First-principles data

* Pd2In3 (space group P-3m1), -2.4% biaxial strain in the (0001) plane: DFT-r2SCAN atomic volume 19.4 Å³ per atom